First-principles data

r2SCAN, quasi-harmonic to first order run on LaThCo4B4 (P4/mmm) finished: mean linear thermal expansion coefficient at 300 K from r2SCAN = 7.0 ×10⁻⁶ K⁻¹, mean α_L (r²SCAN, 300–1000 K) = 8.1 ×10⁻⁶ K⁻¹, average Grüneisen parameter at 300 K (r2SCAN) = 1.26, r2SCAN thermal pressure coefficient at 300 K = 3.20 MPa/K